Simulation summary

The etch step (*O)3Si(CH3) + H2O(g) → (*O)2Si(CH3)(OH) + *OH (H2O breaking the Si-O back bond) on α-cristobalite SiO2(101) with 4.9 single silanols per nm² (1.63 nm² cell) was studied in HSE06-D3(BJ)//r2SCAN+rVV10 with a CCSD(T) cluster correction (remark: r2SCAN+rVV10 missed its lab check on barriers), where its activation barrier (from the adsorbed state) equals 2.23 eV, its transition-state energy (relative to the separated reactants) equals 1.68 eV and its reverse barrier equals 1.61 eV.